Simulation summary

We ran PBEsol on the neutral calcium vacancy (VCa) (5-fold site) in TaCa<sub>5</sub>N<sub>4</sub>F<sub>2</sub> in Amm2, orthorhombic (36-site supercell, all Δμ = 0 relative to the elemental phases) (remark: doubtful: a missing or small moment may come from starting with too little spin, or none) and found that its defect formation enthalpy ΔH<sub>f</sub> is -0.5 eV.
We ran PET-MAD-S 1.6 (machine-learned potential) on a neutral sulfur-on-rhenium antisite (next to 6 S) in ReMoS3Se in No. 8 (24-atom cell, chemical potentials of the pure elements) (remark: doubtful: it includes the strain energy of another functional's geometry) and found that its defect formation enthalpy ΔH<sub>f</sub> is 3.8 eV.
We ran N12-SX on the indium gallium aluminum phosphide InGa<sub>2</sub>Al<sub>3</sub>P<sub>6</sub> in C2, monoclinic and found that its calculated band gap is 2.5 eV.
We ran r²SCAN+SOC on As substituting for Ge in SrRh2SiGe in I4mm (1 in 5) and found that its density of states N(E) averaged over approximately E<sub>F</sub> ± 0.4 eV is 0.340 states/eV per atom.
We ran PBEsol on the calcium magnesium nitride Ca<sub>6</sub>Mg<sub>2</sub>N in Fm-3m, cubic and found that its formation energy is -0.3 eV atom⁻¹.
When undoped MgTiO3 (R-3) is measured, the band gap is 3.7 eV (298 K). When Bi substituting for Ti in geikielite (MgTiO3) in R-3 (1 in 8) is calculated with HSE06, the calculated widest gap in the density of states around E<sub>F</sub> is 2.014 eV, the calculated energy gap between occupied and unoccupied states is 1.191 eV, the total spin magnetic moment of the cell is 1 μ_B and the maximum atom-resolved spin moment is 0.173 μ_B.
When NbYN<sub>2</sub>O(010) in Pmc2<sub>1</sub>, orthorhombic (12.3 Å thick layer) is calculated with HSE06, the electron affinity (EA) is 2.8 eV.
We ran r²SCAN on K<sub>6</sub>O<sub>2</sub>Se(11-20) in P-31m, trigonal (3.4 Å thick layer) and found that its calculated band gap is 1.2 eV.
When the sodium lead iodide Na<sub>2</sub>PbI<sub>4</sub> in Cmmm, orthorhombic is calculated with r²SCAN, the calculated widest gap in the density of states around E<sub>F</sub> is 3.247 eV and the calculated energy gap between occupied and unoccupied states is 3.247 eV.
We ran r²SCAN on LiVTiSe4 in Cm and found that its density of states N(E) averaged over approximately E<sub>F</sub> ± 0.2 eV is 0.262 states/eV per atom, its DOS spin polarization near E<sub>F</sub> is 77.20 % and its maximum atom-resolved spin moment is 1.766 μ_B.
When the neutral iodine vacancy (VI) in CuSr<sub>2</sub>O<sub>2</sub>ClI in I4mm, tetragonal (35-atom supercell) is calculated with r²SCAN, the density of states N(E) averaged over approximately E<sub>F</sub> ± 0.4 eV is 0.100 states/eV per atom.
We ran r²SCAN on the titanium carbide Ti<sub>2</sub>C in P-3m1, trigonal and found that its density of states N(E) averaged over approximately E<sub>F</sub> ± 0.4 eV is 0.773 states/eV per atom.